* Mo4CoNi [R-3m]: PBE ΔH_f 0.6 eV atom⁻¹
* TaVW2 [Pmmm]: r2SCAN ΔH_f -0.1 eV atom⁻¹
* IrNiSi4 [R-3m]: PBEsol ΔH_f -0.5 eV atom⁻¹
* Ru2Ni [Fm-3m]: revPBE ΔH_f 0.8 eV atom⁻¹
* GaAl2N3 [P3m1], P3m1 order with 17% unlike pairs: PBEsol ΔH_f -1.2 eV atom⁻¹
* Gd2RuAgO6 [P21/c]: PBE+U ΔH_f -2.5 eV atom⁻¹
* lithium hexafluoromanganate(IV) [P42/mnm]: PBE (remark: doubtful: it includes the strain energy of another functional's geometry) ΔH_f -2.6 eV atom⁻¹
* lanthanum scandate [R3c]: PBEsol ΔH_f -3.6 eV atom⁻¹
* Mg4AlNbO8 [I-4]: SevenNet-l3i5 (machine-learned potential) ΔH_f -2.7 eV atom⁻¹
* CaSrPb2O6 [P4/mmm]: PBEsol ΔH_f -1.6 eV atom⁻¹
* Mo2Se3Te [P3m1]: PBE+rVV10L ΔH_f -0.6 eV atom⁻¹
* α-lead fluoride: PBEsol ΔH_f -2.3 eV atom⁻¹ [measured: formation enthalpy -664 kJ/mol (orthorhombic)]
* IrPtSi2 [Pmn21]: r2SCAN ΔH_f -0.8 eV atom⁻¹
* zirconium nitride [P63/mmc], initially P-3m1: PBE ΔH_f -1.8 eV atom⁻¹ [measured: ZrN (Fm-3m): formation enthalpy -368.4 kJ/mol (298 K)]
* ZrWN2 [P-3m1]: WC (remark: doubtful: it includes the strain energy of another functional's geometry) ΔH_f -1.0 eV atom⁻¹
* CsAuBr2Cl [Cm]: PBEsol ΔH_f -1.1 eV atom⁻¹